Computed values

- Sn$_5$PbS$_4$Se$_2$ [Amm2, No. 38]: DFT-PBEsol max. Γ phonon freq. (computed cell) 192.8 cm⁻¹
- LiNCO [Cm, No. 8]: DFT-PBE max. Γ phonon freq. (computed cell) 2260 cm⁻¹
- AlInN2 [P-4m2]: PW91 max. Γ phonon freq. (computed cell) 634.2 cm⁻¹
- LiNO2 [Imm2]: DFT-PBEsol max. Γ phonon freq. (computed cell) 1359 cm⁻¹
- Ba$_3$SrZr$_4$O$_{12}$ [Im-3m, No. 229]: SevenNet-0+D3(BJ) (machine-learned potential) max. Γ phonon freq. (computed cell) 786.8 cm⁻¹
- ordered Sn$_{0.5}$Si$_{0.5}$ [P6$_3$mc, No. 186]: LAK max. Γ phonon freq. (computed cell) 348.2 cm⁻¹
- ordered WSe$_{1.5}$S$_{0.5}$ [Cm, No. 8]: PBE+D3(BJ) max. Γ phonon freq. (computed cell) 390.6 cm⁻¹, E$_{mix}$ (ref. WS$_2$ and WSe$_2$, both R3m) 2.763 meV/atom
- ordered Mg$_{0.5}$Zn$_{0.5}$O [P4/mmm, No. 123]: DFT-PBE max. Γ phonon freq. (computed cell) 479.8 cm⁻¹, E$_{mix}$ (ref. ZnO and MgO, both Fm-3m) -11.83 meV/atom
- Al$_4$SbPAs$_2$ [Pm, No. 6]: GFN1-xTB (tight binding) max. Γ phonon freq. (computed cell) 407.8 cm⁻¹
- Sr$_4$Au$_4$AsPBi$_2$ [Imm2, No. 44]: PET-OMat-S (machine-learned potential) max. Γ phonon freq. (computed cell) 184.2 cm⁻¹, E$_{mix}$ (ref. Sr$_2$Au$_2$AsBi and Sr$_2$Au$_2$PBi, both P-6m2) -1.147 meV/atom
- La2Pt3AuSn2Si2 [C2]: PET-OMat-S (machine-learned potential) max. Γ phonon freq. (computed cell) 298.0 cm⁻¹
- cubic cadmium(II) selenide [F-43m, No. 216]: DFT (r2SCAN) max. Γ phonon freq. (computed cell) 179.2 cm⁻¹
- AsI3 [R-3]: r2SCAN+rVV10 max. Γ phonon freq. (computed cell) 203.6 cm⁻¹
- titanium trisulphide, ultrathin sheet: DFT-PBE max. Γ phonon freq. (computed cell) 544.6 cm⁻¹
- Bi$_2$MnAlO$_6$ [R3, No. 146]: PET-OMat-S (machine-learned potential) max. Γ phonon freq. (computed cell) 593.1 cm⁻¹
- CuAu-I Al$_{0.5}$Ga$_{0.5}$As: SCAN max. Γ phonon freq. (computed cell) 374.4 cm⁻¹, E$_{mix}$ (ref. GaAs and AlAs, both F-43m) 3.414 meV/atom
- AlBN$_2$ [P-4m2, No. 115]: MACE-MPA-0 (machine-learned potential) max. Γ phonon freq. (computed cell) 855.9 cm⁻¹
- In$_2$PN [P-4m2, No. 115]: DFT-PBEsol max. Γ phonon freq. (computed cell) 453.7 cm⁻¹, E$_{mix}$ (ref. InP and InN, both F-43m) 144.7 meV/atom
- Sr$_2$ZrPbO$_6$ [P4/mbm, No. 127]: SevenNet-0 (machine-learned potential) max. Γ phonon freq. (computed cell) 739.3 cm⁻¹
- lithium aluminum diselenide [I-42d, No. 122]: DFT-PBEsol max. Γ phonon freq. (computed cell) 374.3 cm⁻¹
- Sb$_2$TaNbS$_8$, ultrathin sheet: PET-MAD-S 1.6 (machine-learned potential) max. Γ phonon freq. (computed cell) 345.4 cm⁻¹
- diamond cubic elemental silicon [Fd-3m, No. 227]: DFT (LDA) max. Γ phonon freq. (computed cell) 513.0 cm⁻¹
- ordered In$_{0.5}$Al$_{0.5}$P [P3m1, No. 156]: DFT (LDA) max. Γ phonon freq. (computed cell) 419.4 cm⁻¹
- zinc-blende GeC [F-43m]: DFT (r2SCAN) max. Γ phonon freq. (computed cell) 775.2 cm⁻¹, ΔE$_{mix}$ vs. Fd-3m Ge and Fd-3m C 317.4 meV/atom